Calculated properties

La$_3$NiPt (space group P2$_1$/m, no. 11) | r2SCAN | second-order elastic constant C$_{46}$ 3.1 GPa